Relaxed structures from a DFT study of the gas-phase protolysis HfI4 + HBr → HfBrI3 + HI

They can include metastable forms and fragments. Learned potentials proposed many of the starting structures.

A free molecule (1 Br, 1 Hf and 3 I atoms, singlet), relaxed in ωB97X-D3(BJ):
5
pbc="F F F"
Hf -0.004 0.039 -0.011
Br -0.344 2.366 -0.705
I -2.347 -1.127 0.334
I 1.344 -1.259 -1.873
I 1.351 -0.019 2.255
